DFT results

Within optB88-vdW//rev-vdW-DF2, adsorbed NHNH on Pt(111) (remark: the same calculation in rev-vdW-DF2 missed its lab check on binding energies) is found to have a ΔG_ads (harmonic approximation, 200 °C, 10 Pa) of -0.18 eV, a ΔG_ads (harmonic approximation, 300 °C, 10 Pa) of 0.08 eV and a ΔG_ads (harmonic approximation, 400 °C, 10 Pa) of 0.34 eV. Within RPBE//rev-vdW-DF2, MoF3 adsorbed on Mo(321) (remark: the same calculation in rev-vdW-DF2 missed its lab check on binding energies; some starts fell apart, so it may be short-lived) is found to have a ΔG_ads (harmonic approximation, 200 °C, 10 Pa) of -2.34 eV, a ΔG_ads (harmonic approximation, 300 °C, 10 Pa) of -2.06 eV and a ΔG_ads (harmonic approximation, 400 °C, 10 Pa) of -1.78 eV.